Relaxed structures from a DFT study of Be on B's site at the perfect screw dislocation in BN (F-43m)

They can include metastable forms and reference structures, such as a clean host or a free molecule. Learned potentials proposed many of the starting structures, and made any amorphous part.

The defect in the dipole's cell (B287BeN288, charge -1), relaxed in r2SCAN:
576
Lattice="13.5706 -12.5353 1.2763 13.1723 12.5353 -1.2763 0 0 10.2107" pbc="T T T"
N 7.884 5.994 -0.603
B 9.377 6.502 -0.476
N 9.38 8.045 -0.452
N 10.879 3.886 -0.351
N 16.784 6.031 -0.359
B 18.264 6.559 -0.435
N 15.316 3.931 -0.273
B 12.355 4.421 -0.309
B 16.788 4.469 -0.328
N 12.348 5.983 -0.333
B 13.822 6.521 -0.31
N 13.816 8.084 -0.285
B 10.853 8.579 -0.338
B 15.284 8.622 -0.279
N 10.854 10.131 -0.253
N 13.871 1.823 -0.154
B 15.33 2.365 -0.189
N 15.266 10.189 -0.201
B 12.303 10.678 -0.17
N 12.47 -0.29 0.032
B 9.505 0.196 0.011
B 25.092 0.221 0.005
B 2.739 0.285 0.022
B 13.912 0.254 -0.015
B 18.298 0.305 -0.021
B 16.914 -1.81 0.195
N 8.15 -0.383 0.245
B 7.047 0.39 0.244
N 2.705 1.853 0.167
N 11.044 -2.398 0.252
B 4.155 2.4 0.25
N 4.157 3.954 0.34
B 19.945 -3.888 0.509
N 19.933 -2.334 0.452
B 8.082 -1.856 0.48
N 7.128 1.867 0.507
B 21.992 2.347 0.505
N 22.019 3.918 0.512
B 5.636 4.48 0.458
B 7.13 6.54 0.603
N 20.504 1.964 0.747
B 6.575 -3.896 0.763
N 6.572 -2.333 0.812
B 21.484 -1.839 0.794
B 8.648 2.334 0.793
N 8.64 3.894 0.765
B 19.01 4.484 0.816
N 10.124 5.969 0.847
N 19.011 6.037 0.794
N 5.087 -4.415 0.862
N 17.529 3.957 0.935
B 10.13 4.413 0.867
B 11.603 6.501 0.922
B 16.04 6.545 0.941
N 11.601 8.057 0.95
N 21.597 -0.441 1.031
Be 20.405 0.399 1.033
B 17.533 2.395 1.025
N 13.102 3.905 1
B 14.573 4.444 0.993
N 14.566 6.008 0.966
N 16.033 8.109 0.964
B 13.068 8.598 1.003
B 3.55 -1.806 1.081
N 11.659 1.798 1.081
N 16.073 1.851 1.109
B 13.119 2.339 1.081
N 13.057 10.16 1.083
B 14.509 10.705 1.119
N 25.852 -0.292 1.243
N 10.287 -0.317 1.343
N 14.66 -0.264 1.301
N 3.497 -0.233 1.251
N 18.978 -0.245 1.319
B 11.715 0.225 1.267
B 22.866 0.158 1.268
B 0.543 0.254 1.291
B 4.92 0.326 1.332
B 16.104 0.28 1.255
B 14.702 -1.832 1.433
N 11.859 -10.738 1.473
B 13.311 -10.197 1.473
B 13.261 -3.937 1.55
N 13.246 -2.373 1.47
N 17.669 -2.343 1.549
B 10.296 -1.877 1.526
N 4.904 1.881 1.524
N 13.298 -8.629 1.554
B 14.765 -8.091 1.559
N 14.759 -6.528 1.586
B 11.797 -6.032 1.632
B 16.233 -5.991 1.61
N 11.793 -4.472 1.604
N 16.223 -4.433 1.588
B 17.7 -3.897 1.628
B 19.135 -1.774 1.559
N 22.79 1.787 1.611
B 10.324 -8.117 1.688
N 10.321 -6.555 1.707
N 8.835 -2.416 1.701
B 6.364 2.413 1.708
N 19.21 -6.507 1.757
B 8.827 -3.947 1.773
N 6.386 3.947 1.783
B 7.329 -5.994 1.948
N 20.702 -4.445 1.873
B 21.254 4.447 1.875
N 7.329 -4.438 1.956
N 19.754 3.962 2.049
B 7.884 4.442 1.953
N 7.885 5.994 1.95
B 22.206 -3.954 2.062
N 22.224 -2.443 2.142
B 19.754 2.411 2.085
B 9.378 6.499 2.079
B 18.265 6.558 2.119
N 9.382 8.04 2.105
B 4.336 -3.895 2.198
B 5.786 -1.792 2.247
N 9.426 1.78 2.23
N 10.879 3.886 2.202
B 12.355 4.42 2.244
B 16.788 4.469 2.223
N 12.348 5.983 2.22
N 16.784 6.031 2.195
B 13.822 6.52 2.243
B 10.855 8.576 2.216
N 4.318 -2.324 2.278
B 23.671 -1.884 2.308
N 18.273 1.879 2.3
B 10.895 2.317 2.282
N 15.317 3.931 2.28
N 13.816 8.083 2.268
B 15.284 8.622 2.274
N 10.856 10.129 2.304
N 13.871 1.823 2.399
B 15.33 2.365 2.363
N 15.267 10.189 2.352
B 12.305 10.677 2.384
N 1.301 -0.262 2.527
N 23.68 -0.324 2.495
N 5.696 -0.203 2.531
B 13.912 0.254 2.538
B 18.27 0.308 2.488
N 12.47 -0.29 2.585
N 16.84 -0.239 2.589
B 9.505 0.196 2.564
B 25.089 0.22 2.565
B 2.739 0.285 2.575
N 14.072 -10.711 2.707
B 15.524 -10.167 2.742
B 12.499 -1.856 2.723
B 16.913 -1.81 2.745
N 2.706 1.853 2.719
B 11.081 -10.222 2.827
N 15.513 -8.604 2.825
N 14.007 -4.452 2.838
B 15.476 -3.915 2.831
N 11.044 -2.398 2.806
N 15.453 -2.351 2.754
N 8.15 -0.383 2.798
B 7.047 0.39 2.796
B 4.156 2.4 2.803
N 11.076 -8.644 2.905
B 12.546 -8.115 2.863
B 16.981 -8.063 2.88
N 12.542 -6.55 2.887
N 16.98 -6.507 2.909
B 14.014 -6.014 2.862
B 11.048 -3.954 2.892
N 4.157 3.954 2.892
B 9.572 -6.03 3.03
B 18.462 -5.977 2.985
N 9.573 -4.48 3.007
N 18.456 -4.421 2.965
N 19.946 -2.342 3.017
B 8.083 -1.856 3.033
B 22.024 2.323 3.023
B 5.636 4.479 3.01
B 19.947 -3.893 3.061
N 7.128 1.867 3.059
N 22.009 3.898 3.064
N 8.082 -6.531 3.157
B 7.131 6.538 3.157
B 6.575 -3.897 3.317
B 21.455 -1.863 3.338
N 20.501 1.861 3.308
B 8.648 2.334 3.346
N 8.64 3.894 3.318
N 19.011 6.033 3.348
N 5.088 -4.415 3.416
N 6.572 -2.333 3.365
B 10.13 4.412 3.42
B 19.012 4.477 3.365
N 10.124 5.968 3.401
N 17.53 3.954 3.488
B 14.573 4.444 3.546
N 14.566 6.008 3.519
B 11.604 6.499 3.475
B 16.04 6.544 3.493
N 11.602 8.056 3.503
N 16.034 8.109 3.516
B 3.55 -1.806 3.634
N 21.523 -0.389 3.583
B 20.416 0.381 3.563
N 11.659 1.798 3.634
B 13.119 2.339 3.634
B 17.535 2.394 3.571
N 13.102 3.905 3.553
B 13.069 8.597 3.556
N 13.058 10.16 3.636
N 16.075 1.851 3.663
B 14.51 10.705 3.672
N 25.854 -0.292 3.799
N 3.497 -0.233 3.804
B 11.715 0.225 3.82
B 22.879 0.188 3.812
B 0.544 0.254 3.845
B 16.103 0.281 3.81
N 10.288 -0.318 3.897
N 14.661 -0.263 3.858
N 19.064 -0.213 3.852
B 4.92 0.325 3.884
N 11.859 -10.737 4.026
B 13.313 -10.197 4.025
N 13.247 -2.374 4.024
B 14.703 -1.831 3.987
N 13.299 -8.628 4.106
B 14.766 -8.09 4.112
N 14.761 -6.527 4.139
N 16.227 -4.428 4.141
B 13.262 -3.937 4.103
N 17.685 -2.329 4.102
B 10.296 -1.878 4.079
B 19.159 -1.792 4.126
N 4.904 1.881 4.077
B 10.323 -8.124 4.239
B 11.796 -6.034 4.185
B 16.235 -5.989 4.163
N 11.793 -4.474 4.157
B 17.707 -3.895 4.181
N 22.798 1.778 4.152
N 10.318 -6.56 4.26
N 19.211 -6.508 4.31
B 8.827 -3.948 4.326
N 8.835 -2.416 4.254
B 6.364 2.413 4.26
N 6.387 3.947 4.336
N 20.704 -4.447 4.428
B 21.256 4.436 4.424
B 7.329 -5.997 4.5
N 7.329 -4.44 4.509
B 7.884 4.442 4.506
N 7.885 5.994 4.503
B 22.203 -3.951 4.61
N 19.76 3.945 4.594
B 9.377 6.501 4.63
N 22.213 -2.423 4.684
B 19.742 2.404 4.66
N 16.785 6.029 4.747
B 18.265 6.555 4.67
N 9.38 8.047 4.654
B 4.337 -3.896 4.751
N 4.318 -2.324 4.831
B 5.786 -1.792 4.8
N 9.426 1.78 4.782
B 10.895 2.317 4.835
N 10.879 3.886 4.755
N 15.317 3.931 4.833
B 12.355 4.42 4.797
B 16.789 4.468 4.776
N 12.349 5.982 4.772
B 13.822 6.52 4.796
N 13.817 8.083 4.821
B 10.855 8.578 4.767
B 15.284 8.622 4.826
B 23.671 -1.882 4.856
N 18.278 1.876 4.855
B 15.331 2.365 4.916
N 10.853 10.132 4.853
N 15.268 10.189 4.904
B 12.305 10.677 4.935
N 23.665 -0.323 5.038
B 18.296 0.319 5.048
N 13.873 1.823 4.952
N 1.302 -0.262 5.08
N 12.471 -0.29 5.139
N 5.696 -0.203 5.084
N 16.866 -0.237 5.133
B 9.505 0.196 5.117
B 25.088 0.222 5.114
B 2.739 0.285 5.128
B 13.913 0.254 5.092
N 14.073 -10.711 5.259
B 15.525 -10.167 5.295
N 15.46 -2.348 5.306
B 12.499 -1.856 5.277
B 16.923 -1.808 5.3
B 7.047 0.39 5.349
N 2.706 1.853 5.272
B 11.091 -10.222 5.375
N 15.514 -8.603 5.378
B 12.548 -8.115 5.415
B 16.982 -8.063 5.433
N 12.542 -6.55 5.44
B 14.015 -6.014 5.415
N 14.009 -4.451 5.39
B 11.048 -3.956 5.445
B 15.48 -3.913 5.384
N 11.044 -2.399 5.359
N 8.15 -0.383 5.351
B 4.156 2.4 5.356
N 4.158 3.954 5.445
N 11.075 -8.647 5.457
N 16.981 -6.506 5.462
B 18.463 -5.978 5.538
N 18.458 -4.42 5.518
B 9.572 -6.034 5.582
N 9.572 -4.483 5.559
B 19.949 -3.898 5.617
N 19.947 -2.34 5.573
B 8.082 -1.857 5.586
N 7.128 1.867 5.612
B 22.022 2.326 5.583
N 22.011 3.894 5.616
B 5.636 4.479 5.563
N 8.082 -6.538 5.708
B 7.132 6.538 5.71
B 6.575 -3.898 5.869
N 6.572 -2.333 5.918
B 21.459 -1.861 5.902
N 20.503 1.862 5.868
B 8.648 2.334 5.899
N 8.64 3.894 5.871
B 19.012 4.473 5.919
N 19.013 6.029 5.898
N 5.088 -4.417 5.968
N 17.532 3.952 6.04
B 10.13 4.412 5.972
N 10.124 5.969 5.952
B 11.604 6.5 6.027
B 16.04 6.544 6.046
N 21.527 -0.389 6.136
B 20.423 0.384 6.138
B 17.534 2.394 6.131
N 13.102 3.905 6.105
B 14.573 4.444 6.099
N 14.566 6.008 6.071
N 11.602 8.057 6.054
N 16.034 8.109 6.069
B 13.069 8.597 6.108
B 3.551 -1.806 6.187
N 11.66 1.798 6.187
N 16.079 1.85 6.215
B 13.12 2.339 6.187
N 13.059 10.16 6.186
B 14.51 10.705 6.224
N 25.85 -0.292 6.348
N 10.287 -0.318 6.449
N 14.668 -0.263 6.408
N 3.498 -0.233 6.356
N 19.071 -0.208 6.409
B 11.715 0.225 6.373
B 22.88 0.191 6.371
B 0.544 0.254 6.396
B 4.92 0.326 6.437
B 16.115 0.282 6.363
B 14.707 -1.831 6.539
N 11.861 -10.738 6.577
B 13.315 -10.197 6.577
N 13.249 -2.373 6.576
B 10.296 -1.878 6.632
N 4.904 1.881 6.629
N 13.299 -8.629 6.659
B 14.766 -8.09 6.664
N 14.761 -6.527 6.692
B 11.797 -6.034 6.737
B 16.235 -5.989 6.716
N 11.793 -4.474 6.71
N 16.229 -4.428 6.693
B 13.263 -3.937 6.655
B 17.708 -3.895 6.735
N 17.688 -2.328 6.656
B 19.164 -1.796 6.692
N 22.801 1.777 6.702
B 10.324 -8.125 6.792
N 10.318 -6.562 6.812
N 8.835 -2.417 6.807
B 6.364 2.413 6.813
N 19.211 -6.507 6.863
B 8.827 -3.95 6.878
N 6.386 3.947 6.888
N 20.704 -4.446 6.98
B 21.256 4.438 6.981
B 7.329 -6 7.052
N 7.329 -4.442 7.061
N 19.76 3.948 7.147
B 7.884 4.442 7.059
N 7.885 5.994 7.055
B 22.204 -3.951 7.163
N 22.212 -2.422 7.234
B 19.741 2.407 7.227
B 9.378 6.501 7.181
B 18.264 6.558 7.222
N 9.381 8.043 7.203
B 4.337 -3.895 7.303
N 9.426 1.78 7.335
N 10.879 3.886 7.307
B 12.355 4.42 7.349
B 16.788 4.468 7.33
N 12.348 5.983 7.325
N 16.785 6.03 7.299
B 13.822 6.521 7.348
B 10.855 8.578 7.318
N 4.318 -2.324 7.383
B 23.673 -1.88 7.409
B 5.786 -1.792 7.352
N 18.279 1.878 7.412
B 10.895 2.318 7.388
N 15.317 3.931 7.385
N 13.816 8.083 7.373
B 15.284 8.622 7.379
N 10.857 10.13 7.402
N 13.873 1.823 7.504
B 15.332 2.365 7.47
N 15.267 10.189 7.457
B 12.306 10.678 7.485
N 1.303 -0.262 7.631
N 23.666 -0.323 7.588
N 5.696 -0.203 7.637
B 13.915 0.254 7.644
B 18.3 0.319 7.615
N 12.472 -0.29 7.69
N 16.868 -0.236 7.686
B 9.504 0.196 7.669
B 25.088 0.222 7.667
B 2.74 0.285 7.679
N 14.073 -10.712 7.811
B 15.525 -10.167 7.847
B 12.499 -1.856 7.828
N 2.706 1.853 7.824
B 11.091 -10.222 7.929
N 15.514 -8.603 7.93
N 14.009 -4.451 7.942
B 15.48 -3.912 7.936
N 11.044 -2.399 7.911
N 15.46 -2.348 7.858
B 16.925 -1.808 7.856
N 8.15 -0.383 7.903
B 7.047 0.39 7.902
B 4.156 2.4 7.908
N 11.076 -8.648 8.01
B 12.548 -8.115 7.968
B 16.982 -8.063 7.985
N 12.542 -6.55 7.992
N 16.981 -6.506 8.015
B 14.015 -6.014 7.968
B 11.048 -3.955 7.997
N 4.157 3.954 7.998
B 9.572 -6.034 8.135
B 18.462 -5.978 8.091
N 9.572 -4.483 8.111
N 18.458 -4.42 8.07
N 19.944 -2.338 8.122
B 8.082 -1.857 8.138
B 22.017 2.329 8.148
B 5.636 4.479 8.116
B 19.949 -3.897 8.171
N 7.128 1.867 8.165
N 22.011 3.898 8.17
N 8.082 -6.538 8.26
B 7.13 6.539 8.263
B 6.575 -3.898 8.421
N 20.505 1.87 8.425
N 8.64 3.895 8.423
N 19.01 6.037 8.448
N 5.088 -4.416 8.519
N 6.572 -2.333 8.47
B 21.462 -1.86 8.461
B 8.648 2.334 8.451
B 10.13 4.413 8.525
B 19.008 4.485 8.472
N 10.124 5.969 8.505
N 17.53 3.955 8.593
N 14.566 6.008 8.624
B 11.603 6.501 8.58
B 16.04 6.545 8.599
N 11.601 8.058 8.607
N 16.033 8.109 8.621
B 3.55 -1.806 8.739
N 21.526 -0.386 8.689
B 20.424 0.391 8.713
N 11.659 1.798 8.739
B 13.12 2.339 8.739
B 17.535 2.393 8.691
N 13.102 3.906 8.658
B 14.573 4.444 8.652
B 13.068 8.598 8.661
N 13.057 10.161 8.74
N 16.076 1.851 8.768
B 14.509 10.705 8.777
N 25.856 -0.292 8.897
N 3.497 -0.233 8.909
B 11.715 0.225 8.925
B 22.879 0.195 8.935
B 0.545 0.254 8.947
B 16.111 0.28 8.917
N 10.287 -0.318 9.001
N 14.664 -0.263 8.958
N 19.07 -0.206 8.968
B 4.92 0.326 8.99
N 11.861 -10.738 9.129
B 13.314 -10.197 9.13
N 13.247 -2.373 9.127
B 14.704 -1.831 9.091
N 13.299 -8.629 9.211
B 14.766 -8.09 9.217
N 14.76 -6.527 9.244
N 16.227 -4.428 9.246
B 13.262 -3.937 9.207
N 17.684 -2.327 9.208
B 10.296 -1.877 9.184
N 4.904 1.881 9.182
B 10.324 -8.124 9.346
B 11.796 -6.034 9.29
B 16.235 -5.989 9.269
N 11.793 -4.474 9.262
B 17.706 -3.894 9.288
B 19.167 -1.796 9.252
N 22.803 1.778 9.257
N 10.318 -6.561 9.365
N 19.21 -6.508 9.415
B 8.827 -3.948 9.43
N 8.835 -2.416 9.359
B 6.364 2.413 9.366
N 6.386 3.947 9.441
N 20.702 -4.445 9.53
B 21.254 4.448 9.535
B 7.329 -5.996 9.605
N 7.329 -4.439 9.612
B 7.884 4.443 9.611
B 22.205 -3.951 9.712
N 19.752 3.973 9.691
N 22.219 -2.436 9.776
B 19.742 2.437 9.787
B 4.336 -3.895 9.856
N 4.318 -2.324 9.936
B 5.786 -1.792 9.905
N 9.426 1.78 9.887
B 10.895 2.318 9.94
B 23.674 -1.879 9.957
N 18.275 1.882 9.966
N 23.688 -0.326 10.13
N 1.301 -0.262 10.184
N 5.696 -0.203 10.189
N 16.851 -0.237 10.232
N 14.073 -10.711 10.364
B 15.524 -10.167 10.4
N 15.454 -2.35 10.41
B 12.499 -1.856 10.381
B 11.087 -10.221 10.485
N 15.513 -8.604 10.483
B 12.547 -8.115 10.521
B 16.981 -8.063 10.538
N 12.542 -6.55 10.545
B 14.014 -6.014 10.52
N 14.007 -4.452 10.495
B 11.048 -3.954 10.55
B 15.477 -3.914 10.489
N 11.076 -8.646 10.563
N 16.98 -6.507 10.567
B 18.461 -5.977 10.643
N 18.455 -4.422 10.622
B 9.572 -6.03 10.688
N 9.573 -4.48 10.664
N 8.083 -6.53 10.813
